Formula  Symmetry  Functional  Total magnetic moment per atom [μ_B/atom]
Tl2Cr2GeTe6  C2/m  r2SCAN+rVV10  0.00
Sr2CrBr6  P21/c  r2SCAN+U+rVV10  0.44